Computed values

OFR2 predicts that Ag₂Ga₂STe₃ in C2, #5 has a directionally averaged hole effective mass (harmonic mean) of 0.192 m0.